{"compound": "aqueous [Ag(OH)(H2O)]", "system": "linear, singlet", "method": "ωB97M-V/SMD//B3LYP-D4 with no outer waters", "Wiberg bond order from Ag to hydroxide": 0.34, "Wiberg bond order from Ag to water": 0.17}